Simulation summary

r2SCAN predicts that UWB4 (Cmmm) (+2% biaxial strain in the (001) plane) (remark: doubtful) has a magnetic moment of 0.33 μB per atom.

HISS predicts that monoclinic C16H8Br8GaS4Se8 (C2/c) (+1% uniaxial strain along [001]) has a calculated bandgap energy of 0.00 eV.

PBEsol gives orthorhombic Pd2Pt6Zr (Imm2) a calculated bandgap energy of 0.00 eV.

rev-vdW-DF2 predicts that Li2HfBr6 (P-31m) has an elastic tensor component C13 of 4.54 GPa, an elastic tensor component C33 of 24.42 GPa, an elastic tensor component C44 of 5.11 GPa and a Voigt-Reuss-Hill Poisson ratio ν_VRH of 0.247.